DFT results

W on Ga's site near the interface of amorphous Al2O3 on β-Ga2O3(-201), β-Ga2O3, d = 0.3 Å from interface 1
functional: r²SCAN
remark: one site in one model
ε(+3/+2) above the β-Ga2O3 valence band maximum: 1.94 eV
ε(+2/+1) above the β-Ga2O3 valence band maximum: 2.84 eV

Sn on Ga's site with added H near the interface of amorphous SiO2 on β-Ga2O3(-201), β-Ga2O3, d = 2.6 Å from interface 1
functional: HSE
remark: one site in one model; a metastable level; includes a wider rearrangement of the stack; its depth differs with its charge; this method missed its lab check
ε(+1/0) above the β-Ga2O3 valence band maximum: 3.58 eV